[DFT (r2SCAN)] half-Heusler ZrPdPb (F-43m): atomic volume = 22.2 Å³ per atom
[DFT (r2SCAN)] Sr3Fe4O12 (R3m, No. 160): maximum on-site magnetic moment = 3.62 Bohr magnetons, saturation magnetization = 0.00 T, magnetic energy difference ΔE = E_other − E_FM (lowest-energy other order) = -39 meV per magnetic atom
[r2SCAN+rVV10] KBeAs (P213): atomic volume = 21.7 Å³ per atom
[r2SCAN+rVV10] CsCl-type TlBr (Pm-3m): Tl s character of the valence band edge = 32 %
[DFT (r2SCAN)] CsFeBr2F (I4/mmm, No. 139): calculated E_g = 0.99 eV
[r2SCAN+rVV10] Sc3C2Cl (P6_3/mmc, No. 194): E_f = -1.25 eV atom⁻¹
[r2SCAN+D4] PaXeF9 (P-1, No. 2): calculated E_g = 3.71 eV
[DFT (PBE)] Li2Ni2ZnGa3 (Pn-3m, No. 224): E_f = -0.36 eV atom⁻¹
[r2SCAN+U fit to orders] nickel trifluoride (NiF3) (C2/c, No. 15), transition: Curie: paramagnetic Curie temperature θ_p by total-energy mapping of magnetic orders = 289 K, magnon band width W_mag (fit to spin configurations) = 287 meV, D_sw (energy-mapping method) = 201 meV Å²
[r2SCAN+rVV10] BaSr3SbI5 (P2/m, No. 10): decomposition energy (negative if stable) = 43 meV atom⁻¹
[r2SCAN+rVV10] Tl2ThCl6 (I4/mmm, No. 139): E_f = -1.97 eV atom⁻¹
[DFT (PBE)] NaLiBe2N2 (Aea2, No. 41), compare: mixture: volume per atom (PBE) = 11.24 Å³ per atom, PBE formation energy = -0.715 eV atom⁻¹
[DFT (r2SCAN)] TaNiAl (Pnma, No. 62): elastic shear modulus = 92.9 GPa, Young's modulus of elasticity = 240 GPa
[DFT (r2SCAN)] ScMn2Fe4Ga4Ge2 (Immm, No. 71): calculated E_g = 0.00 eV
[hybrid DFT (HSE06)] sodium thiophosphate (Na3PS4) (I-43m, No. 217): E_f = -0.98 eV atom⁻¹
[DFT (r2SCAN)] AgCa2LaSe4 (I4/mmm, No. 139): magnetic moment per atom = 0.00 Bohr magnetons per atom
[DFT (r2SCAN)] Y2Pt3Al2 (Pbam, No. 55): atomic volume = 18.7 Å³ per atom
[DFT (r2SCAN)] rubidium uranate (Rb2UO4) (I4/mmm, No. 139): atomic volume = 18.9 Å³ per atom
[DFT (r2SCAN)] Zr2Fe9Si8 (P6/mmm): maximum on-site magnetic moment = 2.28 Bohr magnetons, saturation magnetization = 0.00 T, absolute DOS spin polarization at E_F = 0.0 %, magnetic energy difference ΔE = E_other − E_FM (lowest-energy other order) = -62 meV per magnetic atom
[DFT (PBE)] GdMgPd2 (Fm-3m): magnetic moment per atom = 0.00 Bohr magnetons per atom
[PBEsol+DMFT at 600 K, paramagnetic] CaCoF4 (P2/c, No. 13), double counting: following, kelvin: 600: DMFT spectral gap in the paramagnetic state = 6.7 eV, largest PM-state long-lived site magnetic moment along one axis calculated with DMFT = 2.9 Bohr magnetons, largest DMFT instantaneous local moment m_inst along the spin quantisation axis = 2.95 Bohr magnetons
[r2SCAN+rVV10] CsScI3 (P6_3/mmc, No. 194): atomic volume = 39.3 Å³ per atom
[r2SCAN linear response] lanthanum vanadite (LaVO3) (Pnma, No. 62): spin-wave bandwidth (linear response) = 98 meV, linear-response Curie–Weiss temperature Θ_CW = -10 K, spin-wave velocity v_sw from linear-response theory = 23.6 km/s, T_N^MFA (linear response) = 241 K; vs lab value: Curie-Weiss temperature = -665 K
[an optimally tuned hybrid (PBE-based, with a spin-orbit correction)] Li5CuS3 (P3m1, No. 156): calculated smallest vertical gap minus fundamental gap at the optimally tuned hybrid level = 0.12 eV